First-principles data

RPBE on rescaled r²SCAN geometries run on osmium in P63/mmc, free-standing 1.08 nm thick (0001) film, 5-atomic-layer slab, ordered O adsorption on the top side at a coverage of 7.7 × 10¹⁴ atoms/cm² (remark: not checked against measurements) finished: [E(slab + n O) − E(slab) − (n/2) E(O2)]/n without ZPE = -2.28 eV
r2SCAN meta-GGA run on tantalum nitride in P-6m2, free-standing 1.3 nm thick (0001) film, thickness 9 atomic layers, two Ta-terminated surfaces, plus an ordered top-side O adlayer, areal density 6.7 at./nm² (remark: not checked against measurements; for the clean film: magnetic here, unlike the bulk, perhaps spuriously; for the clean film: not relaxed again in its lowest spin state) finished: [E(slab + n O) − E(slab) − (n/2) E(O2)]/n without ZPE = -5.69 eV